crystal; space group; case; method; remark; result
Ti vacancy on Al-terminated L10 TiAl(100); -; ideal cut, lowest-energy termination; RPBE; "the same calculation in r2SCAN missed its lab check on pure metals' adatoms; its lowest form is Al vacancy plus Al on Ti's site; uses lower magnetic states in which it wasn't relaxed"; "Em (∥ [010]) 1.54 eV; ΔEf + ΔEm for diffusive transport along [010], stoichiometric crystal at 300 °C 2.67 eV; activation energy for migration across [010] 1.64 eV; activation energy for diffusion perpendicular to [010] (formation + migration), stoichiometric crystal at 300 °C 2.76 eV"
MgO; Fm-3m, #225; vacancy-assisted diffusion of substitutional N on O sites, path: the lowest for long-range travel, charge +1; HSE06 hybrid DFT; not checked against measurements; migration barrier 2.53 eV
bcc Mo; -; vacancy-assisted diffusion of substitutional Ge on Mo sites, path: the lowest for long-range travel; GGA-PBEsol; -; migration barrier 1.45 eV
diffusion of the interstitial Cu in bulk rock-salt TiN; -; -; RPBE; not checked against measurements; migration energy 1.08 eV
rhombohedral perovskite LaAlO3; -; migration of the F interstitial, path: the lowest for long-range travel, charge -1; r2SCAN meta-GGA; not checked against measurements; migration barrier 0.73 eV
fcc Ir; Fm-3m; Ge migration by the vacancy mechanism, path: the lowest for long-range travel, on Ir's site, paired with a vacancy of Ir; r2SCAN meta-GGA; -; migration barrier 2.17 eV
Rh; Fm-3m; Pd migration by the vacancy mechanism, path: the lowest for long-range travel, on Rh's site, paired with a vacancy of Rh; GGA-PBEsol; -; migration barrier 2.01 eV
TaN; P-6m2; Ni migration by the vacancy mechanism, on N's site, paired with a vacancy of N; PBEsol on r2SCAN geometries; "not checked against measurements; activation energies built on it missed their lab check"; "in-plane migration barrier, (001) plane 2.91 eV; upper bound on the migration barrier for three-dimensional diffusion 5.76 eV; highest saddle-point energy for solute jumps, relative to the most stable solute–vacancy pair 0.46 eV"
Ti2N; P42/mnm, #136; vacancy-mediated Ni diffusion, on Ti's site, paired with a vacancy of Ti; r2SCAN meta-GGA; "not checked against measurements; activation energies built on it missed their lab check"; "Em (3D) 2.38 eV; highest saddle-point energy for solute jumps, relative to the most stable solute–vacancy pair 1.37 eV"
CuAl2; I4/mcm; Zn migration by the vacancy mechanism, on Al's site, paired with a vacancy of Al; RPBE on r2SCAN geometries; "not checked against measurements; activation energies built on it missed their lab check"; "in-plane migration barrier, (110) plane 0.67 eV; upper bound on the migration barrier for three-dimensional diffusion 0.89 eV; highest saddle-point energy for solute jumps, relative to the most stable solute–vacancy pair 0.48 eV"
Al3Li; Pm-3m, #221; Li-site vacancy; r2SCAN meta-GGA; "this method missed its lab check on diffusion in compounds; a lower path may exist"; "migration barrier 1.34 eV; diffusion activation energy Q, E_f + Em, stoichiometric composition at 300 °C 1.96 eV"
the Ni adatom on Al-terminated CsCl-type NiAl(111); -; ideal cut, lowest-energy termination; GGA-PBEsol; "the same calculation in r2SCAN missed its lab check on pure metals' adatoms; this ideal face wouldn't be stable in equilibrium"; migration barrier 1.50 eV